DFT results

1. quartz (SiO$_2$) (P3$_2$21, trigonal), F$_{O}$–F$_{O}$ center, charge +1, spin 1/2, about C1 symmetry, nucleus: Si with 2 O at 1.58 Å and 2 F at 1.59 to 1.86 Å, 2.84 Å from the atom with the most spin: r2SCAN on HSE06 geometries (remark: this charge is never the stable one; the isotropic part lacks core polarization) isotropic ²⁹Si hyperfine coupling a -148 MHz, axial ²⁹Si hyperfine coupling b (A∥ = a + 2b) -14.2 MHz